Computed values

Within OFR2, ordered Cu<sub>2</sub>SiTe<sub>1.5</sub>Se<sub>1.5</sub> (space group No. 1) (remark: doubtful: it includes the strain energy of another functional's geometry) is found to have a ΔE<sub>mix</sub> vs. Cc Cu<sub>2</sub>SiSe<sub>3</sub> and Cc Cu<sub>2</sub>SiTe<sub>3</sub> of 14.02 meV atom⁻¹.